An O atom (bonded to 3 In; 1.97 Å from the defect) at an O vacancy (charge +2; the missing O was bonded to 3 In and 1 Zn; nearest metals In at 2.4 Å, In at 2.6 Å, Zn at 2.8 Å, In at 3.2 Å and Zn at 3.3 Å) in low-density amorphous InGaZnO4 (5.24 g/cm³) was studied in DFT-r2SCAN (remark: such values missed their lab check; a learned potential made the glass; includes a lasting rearrangement of the glass), where its quadrupole coupling C_Q of ¹⁷O equals 5.12 MHz and its field-gradient asymmetry η equals 0.74.